Compound  Theory  Remark  Result
amorphous AlErO3 gate dielectric on monolayer MoTe2  r²SCAN with hybrid band edges  a learned potential made the glass; this method failed its lab check; 4f levels left out  conduction band offset (AlErO3 minus MoTe2) 2.323 eV; valence band offset (barrier for holes from MoTe2 into AlErO3) 2.687 eV
CaTi2O4 (001) (Cmcm)/Y2Si2O7 (010) (C2/m)  r²SCAN+rVV10 with HSE06 band edges  this method failed a lab check: a barrier's change between two metals on one substrate  electron barrier height 1.40 eV; hole barrier height 5.21 eV
NiSi2 (110) (Fm-3m)/BaSnO3 (100) (Pm-3m)  r²SCAN+rVV10 with HSE06 band edges  this method failed a lab check: a barrier's change between two metals on one substrate  electron barrier height -0.04 eV; hole barrier height 2.63 eV
LuSi on ZnO(10-10)  r²SCAN with HSE06 band edges  this method failed its lab check  electron barrier height -0.42 eV; hole barrier height 2.92 eV
Au (111)–ZrO2-terminated BaZrO3 (001) (cubic perovskite type) interface  r²SCAN+rVV10 with HSE06 band edges  -  electron barrier height 2.44 eV
Co (0001) (P63/mmc)/ZnGeO3 (0001) (R-3)  r²SCAN+rVV10 with HSE06 band edges  this method failed a lab check: a barrier's change between two metals on one substrate  electron barrier height 1.46 eV; hole barrier height 3.00 eV
P-6m2 LiPd(10-11) on P-3m1 SrMg2Sb2(0001)  r²SCAN+rVV10 with HSE06 band edges  this method failed a lab check: a barrier's change between two metals on one substrate  electron barrier height 0.32 eV; hole barrier height 0.98 eV
Pm-3m SrMg(110) on Ia-3 Y2O3(110)  r²SCAN+rVV10 with HSE06 band edges  this method failed a lab check: a barrier's change between two metals on one substrate  electron barrier height 0.95 eV; hole barrier height 4.73 eV